1. ScFeC2 (scandium iron carbide) (P4/nmm), (100) face, 6.6-Å-thick slab: HSE06 total magnetic moment per atom 0.6 μ_B/atom
2. RbKMgH4 (rubidium potassium magnesium hydride) (I4mm), (100) face, 6.1-Å-thick slab: PBEsol CBM depth below vacuum 1.1 eV
3. Hf-Cu-Ga compound Hf2CuGa (Fm-3m): HSE06 calculated electronic band gap 0.0 eV
4. (100) ordered Mg0.4Hg0.2Zn0.4Se surface (I-4m2), 6.2-Å-thick slab: PBEsol CBM depth below vacuum 4.0 eV